Calculated properties

ωB97M-V//ωB97X-D3(BJ) run on gaseous Cr(C6H6)(CO), name: (benzene)(carbonyl)chromium (remark: not checked against measurements; a ground state's spin is unsure; spin-contaminated) finished: adiabatic electron affinity (EA_a) = 0.16 eV
ωB97M-V//ωB97X-D3(BJ) run on gaseous CoCp(chd), name: (1,3-cyclohexadiene)(cyclopentadienyl)cobalt (remark: not checked against measurements; the double hybrid and the other functionals disagree; spin-contaminated) finished: adiabatic electron affinity (EA_a) = 0.11 eV, vertical detachment energy of the anion = 0.41 eV
r2SCAN-D4//ωB97X-D3(BJ) run on gaseous Cu(NH3), name: amminecopper (remark: not checked against measurements) finished: AEA (anion consists of loosely bound fragments) = 0.78 eV, vertical photodetachment energy of the anion (loosely associated fragments) = 1.46 eV
PBE0-D3(BJ)//ωB97X-D3(BJ) run on gaseous Cu(acac)(py), name: (acetylacetonato)(pyridine)copper (remark: not checked against measurements) finished: adiabatic electron affinity (EA_a) = 0.45 eV, vertical detachment energy of the anion = 0.61 eV
CCSD(T)//ωB97X-D3(BJ) run on gaseous NbO, name: niobium monoxide finished: adiabatic electron affinity (EA_a) = 1.26 eV
PBE0-D3(BJ)//ωB97X-D3(BJ) run on gaseous AuCl3, name: gold trichloride finished: adiabatic electron affinity (EA_a) = 4.45 eV
r2SCAN-D4//ωB97X-D3(BJ) run on gaseous BH2(OH2), name: aquadihydridoboron (remark: not checked against measurements; the neutral has a lower form; this method's vertical and adiabatic electronic energies are in an impossible order, so at least one is poor) finished: AEA (anion consists of loosely bound fragments) = 3.39 eV
r2SCAN-D4//ωB97X-D3(BJ) run on gaseous Ga(NH2)(NHtBu)2, name: amidobis(tert-butylamido)gallium (remark: not checked against measurements; the ion is at best metastable) finished: adiabatic electron affinity (EA_a) = 0.10 eV, vertical detachment energy of the anion = 1.05 eV
r2SCAN-D4//ωB97X-D3(BJ) run on gaseous FeS2, name: iron disulfide (remark: not checked against measurements; a ground state's spin is unsure; this method's vertical and adiabatic electronic energies are in an impossible order, so at least one is poor) finished: adiabatic electron affinity (EA_a) = 3.70 eV
ωB97M-V//ωB97X-D3(BJ) run on gaseous NbF4(OMe2), name: (dimethyl ether)tetrafluoroniobium (remark: not checked against measurements) finished: AEA (anion consists of loosely bound fragments) = 0.99 eV
ωB97M-V//ωB97X-D3(BJ) run on gaseous Se(NEt2), name: (diethylamido)selenium (remark: not checked against measurements) finished: adiabatic electron affinity (EA_a) = 1.47 eV
B2GP-PLYP-D3(BJ)//ωB97X-D3(BJ) run on gaseous AlMe2(AsH3), name: (arsine)dimethylaluminium (remark: not checked against measurements; another form is lower in this method) finished: AEA (anion consists of loosely bound fragments) = 0.62 eV, vertical photodetachment energy of the anion (loosely associated fragments) = 1.17 eV
PBE0-D3(BJ)//ωB97X-D3(BJ) run on gaseous Ni(CO)4, name: tetracarbonylnickel (remark: the ion is at best metastable) finished: adiabatic electron affinity (EA_a) = 0.28 eV
ωB97M-V//ωB97X-D3(BJ) run on gaseous TaCl3(hfac), name: trichloro(hexafluoroacetylacetonato)tantalum (remark: not checked against measurements) finished: adiabatic electron affinity (EA_a) = 2.87 eV
ωB97M-V//ωB97X-D3(BJ) run on gaseous Co2(CO)8, name: dicobalt octacarbonyl (remark: not checked against measurements; the double hybrid and the other functionals disagree; spin-contaminated) finished: adiabatic electron affinity (EA_a) = 2.01 eV
PBE0-D3(BJ)//ωB97X-D3(BJ) run on gaseous GaMe3(thf), name: trimethyl(tetrahydrofuran)gallium (remark: not checked against measurements; the ion is at best metastable; a dipole-bound anion wouldn't show in this basis) finished: AEA (anion consists of loosely bound fragments) = -0.44 eV
ωB97M-V//ωB97X-D3(BJ) run on gaseous Co(NO)(py), name: nitrosyl(pyridine)cobalt (remark: not checked against measurements; spin-contaminated) finished: adiabatic electron affinity (anion optimises to a rearranged structure) = 0.78 eV
r2SCAN-D4//ωB97X-D3(BJ) run on gaseous Hf(NHMe)(NMe2)3, name: tris(dimethylamido)(methylamido)hafnium (remark: not checked against measurements; the ion is at best metastable) finished: adiabatic electron affinity (EA_a) = -0.57 eV, vertical detachment energy of the anion = 0.41 eV
PBE0-D3(BJ)//ωB97X-D3(BJ) run on gaseous ZrF4(AsH3), name: (arsine)tetrafluorozirconium (remark: not checked against measurements; another form is lower in this method) finished: AEA (anion consists of loosely bound fragments) = 0.44 eV, vertical photodetachment energy of the anion (loosely associated fragments) = 2.08 eV